- wolframite-type scandium orthoniobate in P2/c, #13: DD-r2SCANH with spin-orbit coupling excess of the least direct gap over the band gap by DD-r2SCANH 0.05 eV